First-principles data

compound & space group & method & mean Bader basin volume (Ga) [Å³] & mean Bader basin volume (Rh) [Å³] & mean Bader basin volume (O) [Å³] \\
\hline
orthorhombic RhGaO$_3$ & Cmc2$_1$ & r²SCAN+rVV10 & 8.5 & 12.0 & 11.0 \\